Computed values

Within r2SCAN on HSE06 geometries, a germanium-vacancy complex (GeSi–VSi) in diamond cubic Si (charge -1, spin 3/2, about C3v symmetry, nucleus: Si with 4 Si at 2.36 to 2.37 Å, 3.94 Å from the atom with the most spin, mean of 6 alike) (remark: the ground state is unsure; the isotropic part lacks core polarization) is found to have an isotropic ²⁹Si hyperfine coupling a of -9.45 MHz and an axial ²⁹Si hyperfine coupling b (A∥ = a + 2b) of -1.41 MHz.